orthorhombic MgZn2Se3 (space group Immm, no. 71)
functional: PET-OMAD-S (machine-learned potential)
incompressibility: 74 GPa

Heusler LiAg2In (space group Fm-3m, no. 225)
functional: PBE
density of states N(E) averaged over approximately EF ± 0.2 eV: 0.285 states/eV per atom
mean carrier speed at the Fermi energy: 12.24 10⁵ m/s

Fe2Co3Ni3 (space group P4mm)
functional: EAM (force field)
V/N: 11.2 Å3/atom

L12 MnNi3 (space group Pm-3m), -2% uniaxial strain along [111]
functional: PBE
density of states N(E) averaged over approximately EF ± 0.2 eV: 1.021 states/eV per atom
spin polarization near EF: 2.57 %
maximum local spin moment: 3.210 μB
energy relative to the unstrained structure: 4.628 meV atom⁻¹
tension-positive uniaxial stress: -6.572 GPa
measured: unstrained MnNi3 (Pm-3m): ordered moment 3.2 μB (for Mn, ordered alloy)

orthorhombic Ba2SrTi3O9 (space group Cmmm, no. 65), under 10 GPa
functional: rigid-ion Morse (force field)
V/N: 11.9 Å3/atom

tetragonal NiAl2 (space group I4/mmm, no. 139), biaxial ε∥ = +1%, (001) plane
functional: PBEsol
remark: without LO-TO splitting
highest Γ-point phonon frequency: 455 cm-1

hexagonal MgCo6Ga6 (space group P6/mmm, no. 191)
functional: r2SCAN
total magnetic moment per atom: 0.63 μB/atom

orthorhombic HfVRe (space group Imma, no. 74), [001]–[100] shear strain: +1.5%
functional: PBEsol
density of states N(E) averaged over approximately EF ± 0.2 eV: 0.510 states/eV per atom
energy relative to the unstrained structure: 1.203 meV atom⁻¹
shearing stress (τ): 1.587 GPa

RhIrO4 (space group Cmmm)
functional: PBEsol
longest Rh bond length in the first coordination shell: 1.983 Å

hexagonal ZrSiC2 (space group P6_3mc, no. 186)
functional: rVV10
remark: doubtful: it includes the strain energy of another functional's geometry
formation energy: -0.03 eV per atom

BiIn2SbTe6, two-dimensional structure, +2% uniaxial strain along the shortest lattice vector
functional: PBEsol
remark: doubtful: the gap is so narrow that the bands may be crossed or inverted
calculated band gap Eg: 0.07 eV

anti-Ruddlesden-Popper Ca4Sb2O (space group I4/mmm, no. 139)
functional: HSE06@PBE
calculated smallest valence-to-conduction band gap at the same k-point: 1.973 eV

SrPbF4 (space group P4/nmm)
functional: PET-MAD-S 1.6+D3(BJ) (machine-learned potential)
formation energy: -3.34 eV per atom

tetragonal Pt8In2Te (space group P4/mmm, no. 123), biaxial ε∥ = -4.5%, (001) plane
functional: MACE-MPA-0 (machine-learned potential)
energy relative to the unstrained structure: 41.99 meV atom⁻¹
half-trace of the in-plane stress tensor (compression negative): -9.706 GPa

HfNi2Si2 (space group I4/mmm), +2.4% biaxial strain in the (001) plane
functional: rSCAN
density of states N(E) averaged over approximately EF ± 0.2 eV: 0.462 states/eV per atom

rhombohedral Mg4CdTe5 (space group R3m, no. 160)
functional: PBEsol
calculated smallest valence-to-conduction band gap at the same k-point: 1.509 eV